| crystal | case | method | remark | Arrhenius activation energy of the reaction from the adsorbed state (400 °C) [eV] | log10 of the rate constant of the reaction from the adsorbed state in s⁻¹ (400 °C) | log10 of the forward rate per site in s⁻¹, ignoring the reverse reaction (400 °C) |
|---|---|---|---|---|---|---|
| a-Al<sub>2</sub>O<sub>3</sub> with 7.2 F/nm² | reaction MoO2Cl2 → MoO2Cl* + Cl* at a full inhibitor layer of aniline (bound by aniline → aniline*; 0.9 per nm²), 1.11 nm² periodic slab, gas held at 10 Pa | transition-state theory on HSE06-D3(BJ)//r²SCAN+rVV10 | not checked against measurements; from a constrained structure, not a true saddle; one patch of a glass that a learned potential made; the constraint may raise the top; the slab has a lower form; with estimated vibrations | 0.69 | 8.1 | 2.7 |